Calculated properties

Q: What does harmonic transition-state theory on rev-vdW-DF2 give for *Ru(C2H5)Cl(CO)3 → *Ru(C2H4)Cl(CO)3 + *H on RuAl(100) (Al-terminated) (remark: this method missed its lab check on barriers)?
A: The log10 of the forward rate constant in s⁻¹ at 200 °C is -2.7, the log10 of the forward rate constant in s⁻¹ at 300 °C is 0.0, the log10 of the forward rate constant in s⁻¹ at 400 °C is 1.8 and the log10 of the reverse reaction rate per site in s⁻¹ at unit coverages and 300 °C is 3.3.

Q: What does harmonic transition-state theory on r2SCAN+rVV10//rev-vdW-DF2 give for the reaction RhO(MeCp)* → Rh(MeCp)* + O* on Rh(211) (remark: the same calculation in rev-vdW-DF2 missed its lab check on barriers; the slab's lower magnetic state isn't used)?
A: The log10 of the forward rate constant in s⁻¹ at 200 °C is 11.5, the log10 of the forward rate constant in s⁻¹ at 300 °C is 11.7, the log10 of the forward rate constant in s⁻¹ at 400 °C is 11.8 and the log10 of the reverse reaction rate per site in s⁻¹ at unit coverages and 300 °C is 8.0.

Task: estimate the harmonic transition-state theory on rev-vdW-DF2 result for Mo(NH)(OH)* → Mo(OH)N* + H* on the Mo/N-terminated β-Mo2N(001) surface (remark: this method missed its lab check on barriers).
Answer: log10 of the forward rate constant in s⁻¹ at 200 °C 1.6, log10 of the forward rate constant in s⁻¹ at 300 °C 3.6, log10 of the forward rate constant in s⁻¹ at 400 °C 5.1 and log10 of the reverse reaction rate per site in s⁻¹ at unit coverages and 300 °C 3.8

Q: What does harmonic transition-state theory on r2SCAN+rVV10//rev-vdW-DF2 give for CH2CHC(ads) → CHCHC(ads) + H(ads) on TiN(100) with mixed N/Ti termination (remark: the same calculation in rev-vdW-DF2 missed its lab check on barriers)?
A: The log10 of the forward rate constant in s⁻¹ at 200 °C is 0.0, the log10 of the forward rate constant in s⁻¹ at 300 °C is 2.3, the log10 of the forward rate constant in s⁻¹ at 400 °C is 3.8 and the log10 of the reverse reaction rate per site in s⁻¹ at unit coverages and 300 °C is 8.8.

Q: What does harmonic transition-state theory on optB88-vdW//rev-vdW-DF2 give for the reaction HCl* → Cl* + H* on Si-terminated NiSi2(111) (remark: the same calculation in rev-vdW-DF2 missed its lab check on barriers)?
A: The log10 of the forward rate constant in s⁻¹ at 200 °C is 9.8, the log10 of the forward rate constant in s⁻¹ at 300 °C is 10.1, the log10 of the forward rate constant in s⁻¹ at 400 °C is 10.4, the log10 of the reverse reaction rate per site in s⁻¹ at unit coverages and 300 °C is -0.9 and the log10 of the reaction probability per incident gas molecule at 300 °C is -1.8.

Q: What does harmonic transition-state theory on r2SCAN+rVV10//rev-vdW-DF2 give for the reaction HI* → H* + I* on N-terminated ε-TaN(10-11) (remark: the same calculation in rev-vdW-DF2 missed its lab check on barriers)?
A: The log10 of the forward rate constant in s⁻¹ at 200 °C is 10.9, the log10 of the forward rate constant in s⁻¹ at 300 °C is 11.2, the log10 of the forward rate constant in s⁻¹ at 400 °C is 11.5, the log10 of the reverse reaction rate per site in s⁻¹ at unit coverages and 300 °C is -11.7 and the log10 of the reaction probability per incident gas molecule at 300 °C is 0.0.

Task: estimate the harmonic transition-state theory on r2SCAN+rVV10//rev-vdW-DF2 result for the dissociation of adsorbed CHNC(CH3)NC into adsorbed CNC(CH3)NC and H on Co(0001) (remark: the same calculation in rev-vdW-DF2 missed its lab check on barriers).
Answer: log10 of the forward rate constant in s⁻¹ at 200 °C 13.0, log10 of the forward rate constant in s⁻¹ at 300 °C 13.1, log10 of the forward rate constant in s⁻¹ at 400 °C 13.1 and log10 of the reverse reaction rate per site in s⁻¹ at unit coverages and 300 °C 6.3

Q: What does harmonic transition-state theory on rev-vdW-DF2 give for the reaction IrF6* + H* → IrF5* + HF* on Ir(211) (remark: this method missed its lab check on barriers; only an estimate, as no saddle converged)?
A: The log10(k_f/s⁻¹) at 200 °C, per site at unit coverages is 4.1, the log10(k_f/s⁻¹) at 300 °C, per site at unit coverages is 5.9, the log10(k_f/s⁻¹) at 400 °C, per site at unit coverages is 7.3 and the log10 of the reverse reaction rate per site in s⁻¹ at unit coverages and 300 °C is -1.2.

Task: estimate the harmonic transition-state theory on RPBE//rev-vdW-DF2 result for the surface reaction Ru(cyclo[CCHCHCHCHCH])(chd)(ads) → Ru(chd)(ads) + cyclo[CCHCHCHCHCH](ads) on Ru(10-11) (chd: 1,3-cyclohexadiene).
Answer: log10 of the forward rate constant in s⁻¹ at 200 °C 6.7, log10 of the forward rate constant in s⁻¹ at 300 °C 7.9, log10 of the forward rate constant in s⁻¹ at 400 °C 8.7 and log10 of the reverse reaction rate per site in s⁻¹ at unit coverages and 300 °C 7.4

Task: estimate the harmonic transition-state theory on r2SCAN+rVV10//rev-vdW-DF2 result for HF* → F* + H* on the Si-terminated (011) facet of RhSi (MnP structure type, axes b < a < c) (remark: the same calculation in rev-vdW-DF2 missed its lab check on barriers).
Answer: log10 of the forward rate constant in s⁻¹ at 200 °C 11.3, log10 of the forward rate constant in s⁻¹ at 300 °C 11.3, log10 of the forward rate constant in s⁻¹ at 400 °C 11.3, log10 of the reverse reaction rate per site in s⁻¹ at unit coverages and 300 °C -2.9 and log10 of the reaction probability per incident gas molecule at 300 °C -0.2

Task: estimate the harmonic transition-state theory on rev-vdW-DF2 result for the reaction Mo((CH3)3CN)2(N(CH3)2)2* → Mo((CH3)3CN)2(CH3NCH2)(N(CH3)2)* + H* on Mo(110) precovered with 9.1 H per nm² (1.75 nm² cell) (remark: this method missed its lab check on clean surfaces' barriers; may be too fast, as any rise to the separated fragments isn't counted).
Answer: log10 of the forward rate constant in s⁻¹ at 200 °C 10.1, log10 of the forward rate constant in s⁻¹ at 300 °C 10.7, log10 of the forward rate constant in s⁻¹ at 400 °C 11.0 and decadic logarithm of the reactive sticking coefficient at 300 °C in the absence of blocking by the layer 0.0

Q: What does harmonic transition-state theory on rev-vdW-DF2 give for the reaction Mo((CH3)3CN)(N(CH3)2)2* → Mo((CH3)3CN)(N(CH3)2)* + N(CH3)2* on Si-terminated tetragonal MoSi2(112) (remark: this method missed its lab check on barriers; the barrier may be too low, as DFT didn't follow the whole path)?
A: The log10 of the forward rate constant in s⁻¹ at 200 °C is 11.3, the log10 of the forward rate constant in s⁻¹ at 300 °C is 11.7, the log10 of the forward rate constant in s⁻¹ at 400 °C is 11.9 and the log10 of the reverse reaction rate per site in s⁻¹ at unit coverages and 300 °C is 4.1.